First-principles data

The etch step (*Si)SiF3 + HF(g) + H2O(g) → *SiH + H2O(g) + SiF4(g) (HF breaking the last Si-Si back bond, with H2O as the proton's relay; once the site has reacted with 2 HF) on Si0.5Ge0.5(100)-(2×1), with one H on each dimer atom (at the Si that starts bonded to F at 1.58, F at 1.59, F at 1.59 and Si at 2.33 Å, whose 2.33 Å bond breaks, 1.22 nm² cell) was studied in r2SCAN+rVV10 (remark: this method missed its lab check on barriers; a higher saddle may lie on the way; may include the relief of strain in an etched pit; one random arrangement of the alloy; the saddle covers only a later part of the step; the saddle covers only part of the step), where its reverse barrier height measured from the adsorbed product state equals 2.59 eV.
Within HISS, an O vacancy near the interface of amorphous HfO2 on amorphous InGa3Zn2O8 (2.0 Å into the amorphous HfO2 from interface 1, total charge +1, reaction: H in the O vacancy → the vacancy + H on a nearby anion) (remark: one path at one site in one model; may include a change elsewhere in the stack; the products have a lower arrangement; not checked against measurements) is found to have an E_TS − E_FS of 0.31 eV and a reaction energy (negative = exothermic) of 1.41 eV.